DFT results

[GLLB-SC] wurtz-stannite Ag2CdSiS4: theoretical offset of the lowest direct bandgap above the fundamental bandgap with the GLLB-SC functional = 0.00 eV